{"formula": "chalcopyrite SnMgAs₂", "xc": "HSE06 with spin-orbit coupling", "computed electronic band gap [eV]": 1.22}
{"formula": "tetragonal double perovskite TaYBa₂O₆", "xc": "r²SCAN, harmonic", "min. optical phonon freq. at Γ (DFT-r2SCAN, neg. if imag.) [1/cm]": 22, "maximum Γ-point phonon frequency ω_max (r²SCAN, no non-analytic term correction) [1/cm]": 815, "lowest phonon frequency at cell-doubling wave vectors from r2SCAN (negative values denote imaginary modes) [1/cm]": 60, "largest imaginary phonon frequency (r2SCAN, given as negative, 0 if none) [1/cm]": 0, "maximum phonon wavenumber at the r2SCAN level [1/cm]": 815, "first moment of the normalized r2SCAN phonon density of states [1/cm]": 280}
{"formula": "MgHgSn2P4", "sg": "I-4", "case": "(110) surface", "xc": "r²SCAN+rVV10", "surface energy γ [J/m^2]": 0.82}
{"formula": "Al₅Si(131)", "sg": "Cmmm", "xc": "r²SCAN", "work function [eV]": 4.16}
{"formula": "VHfSi", "sg": "I4/mmm", "case": "spin-unpolarized", "xc": "r²SCAN", "heat of formation [eV per atom]": -0.76}
{"formula": "ilmenite-type ZnTiO3", "sg": "R-3", "case": "(0001) surface", "xc": "r²SCAN+U+rVV10", "surface energy γ [J/m^2]": 0.94}
{"formula": "Mg3AlN", "sg": "Pm-3m", "xc": "r²SCAN", "average volume per atom [Å³/atom]": 15.9}
{"formula": "Hf₂MgN₃", "sg": "Pnma", "xc": "r²SCAN", "density ρ [g/cm³]": 10.46, "decomposition energy ΔE_d (compound minus competing phases) [meV atom⁻¹]": 5, "cohesive energy of the solid [eV per atom]": 6.57, "total DOS at the Fermi energy [per eV per atom]": 0.15}